DFT results

When Me3SiNMe2/Nb(110) (clean surface) (coverage 0.81 per nm², intact) is calculated with rev-vdW-DF2, the shortest N(adsorbate)-Nb(surface) bond length is 2.49 Å.